First-principles data

When PdTh2 (I4/mcm) is calculated with rev-vdW-DF2, the ρ is 12.04 g/cm3, the energy relative to the most stable decomposition products is -7 meV/atom and the total DOS at the Fermi energy is 1.17 per eV per atom.

Measurements on I3Sb (R-3) find a density of 4.9 g/cm³ (298 K). When I3Sb (Immm) is calculated with rev-vdW-DF2, the ρ is 5.15 g/cm3.